Calculated properties

When the (001) surface of RbBiSb (C2/m) is calculated with r2SCAN, the ionization potential (IP) is 3.28 eV.